Calculations on triclinic LiEu4Ti3O12 in P-1, no. 2 with r²SCAN yield a 2p orbital population per O atom (occupied states) of 4.9 and an O 2p-band center vs. EF (occupied states) of -3.39 eV.
Calculations on KMgPuCl6 in P-31c with r²SCAN+U yield a 3p orbital population per K atom (occupied states) of 6.0, a VBM-referenced center of mass of the occupied K 3p partial DOS of -12.69 eV, a 6d orbital population per Pu atom (occupied states) of 1.7, a 5f orbital population per Pu atom (occupied states) of 5.2, a VBM-referenced center of mass of the occupied Pu 5f partial DOS of -0.56 eV and a 3p orbital population per Cl atom (occupied states) of 5.6.